PBEsol predicts that a β-tin silicon(001) slab in I4$_1$/amd (10.5 Å thick film) has an E$_{vac}$ − E$_F$ of 4.4 eV. Experiment gives Si (Fd-3m) a work function of 4.85 eV (single crystal, (001) face, 2x1 reconstructed clean surface).
PBE+D3(BJ) predicts that a norsethite BaMgC$_2$O$_6$(11-20) slab in R-3m (7.6 Å thick film) (remark: doubtful: it includes the strain energy of another functional's geometry) has an E$_{surf}$ of 1.0 J/m2.
HSE06@PBE predicts that a sheet of ordered Mg$_{0.5}$Hg$_{0.5}$I$_2$ in P2$_1$/m (2L) has a computed E$_{gap}$ of 2.7 eV.
rev-vdW-DF2 predicts that a neutral N vacancy in Nb3CN2 in P-6m2 (24-atom cell, from the pure elements) (remark: doubtful: it includes the strain energy of another functional's geometry) has a ΔE$_f$ of 4.2 eV.
PBEsol gives ZnNi2O4 in Fd-3m a magnetic moment of 0.3 μB/atom.
PBEsol gives the (11-20) surface of WSiC2 in R3m (6.2 Å film) an E$_{vac}$ − E$_{VBM}$ of 4.8 eV.
HSE06@PBE gives the (110) surface of LiAgTe in F-43m (6.9 Å film) an electron affinity χ of 3.4 eV.
LDA predicts that N substituting for O (site 1 of 3) in GeSi2O6 in C2 (2.78% N) has a total magnetic moment per cell of 1 Bohr magnetons and a highest spin magnetic moment among all atomic sites of 0.302 Bohr magnetons.